| Compound | Case | Theory | Remark | Result |
|---|---|---|---|---|
| low-density SiO<sub>2</sub> glass | one CO2 molecule, at the bottleneck of one simulation cell, centered 3.01 Å from the nearest atom of the unperturbed glass, shortest guest–host contact C···O 3.00 Å | rev-vdW-DF2 on r2SCAN+rVV10 geometries | not checked against measurements; the glass is a bond-switching model; what the saddle joins is unconfirmed; a lower path may be missing; the top is approximate, as no saddle converged | barrier to permeation (highest point of the easiest path through the glass, relative to the free gas) -0.24 eV; barrier to diffusion (highest point of the easiest path through the glass, relative to the lowest site) 0.17 eV |
| organosilicate glass (SiCOH) with two methyl groups to three Si (modelled as Si27C18O45H54) | one Kr atom | r2SCAN on r2SCAN+rVV10 geometries | not checked against measurements; the glass is a bond-switching model; in some cells one of the path's saddles is unconfirmed, so the barrier may be too low | barrier to permeation (highest point of the easiest path through the glass, relative to the free gas, median over 5 cells) 0.47 eV; barrier to diffusion (highest point of the easiest path through the glass, relative to the lowest site, median over 5 cells) 0.52 eV |